DFT results

1. GaN, arsenic replacing nitrogen next to a native gallium interstitial (As_N–Ga_i), charge +3: r²SCAN (remark: such values missed their lab check) N 1s binding-energy shift from the defect-free crystal in the initial-state approximation (average of 2 atoms 2.4 Å from the defect center) 1.94 eV, N 1s binding-energy shift from the defect-free crystal in the initial-state approximation (average of 2 atoms 2.7 Å from the defect center) 1.47 eV, initial-state N 1s core-level binding energy shift relative to the pristine crystal for an atom 3.1 Å from the defect center 1.99 eV, initial-state N 1s core-level binding energy shift relative to the pristine crystal for an atom 4.5 Å from the defect center 0.92 eV
2. N2OSi2 (Cmc2_1), interstitial hydrogen atom (H_i), charge +1: r²SCAN (remark: such values missed their lab check) initial-state N 1s core-level binding energy shift relative to the pristine crystal for an atom 1.0 Å from the defect center 3.02 eV, initial-state O 1s core-level binding energy shift relative to the pristine crystal for an atom 2.4 Å from the defect center 0.94 eV, initial-state O 1s core-level binding energy shift relative to the pristine crystal for an atom 2.5 Å from the defect center 0.92 eV, initial-state O 1s core-level binding energy shift relative to the pristine crystal for an atom 2.7 Å from the defect center 0.72 eV, N 1s binding-energy shift from the defect-free crystal in the initial-state approximation (average of 2 atoms 2.8 Å from the defect center) 0.84 eV, initial-state N 1s core-level binding energy shift relative to the pristine crystal for an atom 2.9 Å from the defect center 0.67 eV
3. wurtzite AlN (P63mc), In on Al's site, charge 0: r²SCAN (remark: such values missed their lab check) N 1s BE(defective) − BE(pristine), initial state only, 3-atom mean for the lower-valued of 2 kinds of site at 2.1 Å from the defect centre 0.03 eV, initial-state N 1s core-level binding energy shift relative to the pristine crystal for an atom 2.1 Å from the defect center (higher value of 2 inequivalent site types at that distance) 0.15 eV, initial-state N 1s core-level binding energy shift relative to the pristine crystal for an atom 3.1 Å from the defect center 0.17 eV
4. beta-Si3N4 (P63/m), O on N's site next to interstitial O, charge -1, on the N site with 3 Si at 1.73 Å: r²SCAN (remark: such values missed their lab check) initial-state N 1s core-level binding energy shift relative to the pristine crystal for an atom 1.6 Å from the defect center -0.50 eV, N 1s binding-energy shift from the defect-free crystal in the initial-state approximation (average of 2 atoms 1.7 Å from the defect center) -0.66 eV, initial-state N 1s core-level binding energy shift relative to the pristine crystal for an atom 3.1 Å from the defect center -0.78 eV, N 1s BE(defective) − BE(pristine), initial state only, 2-atom mean for the lower-valued of 2 kinds of site at 4.6 Å from the defect centre -0.69 eV, initial-state N 1s core-level binding energy shift relative to the pristine crystal for an atom 4.6 Å from the defect center (higher value of 2 inequivalent site types at that distance) -0.54 eV, N 1s binding-energy shift from the defect-free crystal in the initial-state approximation (average of 2 atoms 4.7 Å from the defect center) -0.36 eV